α-AlF3(01-12) at its sixfold site, ligand transfer F* + SiCl2(CH3)2 → Cl* + SiFCl(CH3)2, which hands Cl to a top Al atom (originally bonded to 6 F), 1.92 nm² cell
functional: r2SCAN+rVV10
remark: the product has a lower form
new Cl–Al bond length in the product: 2.36 Å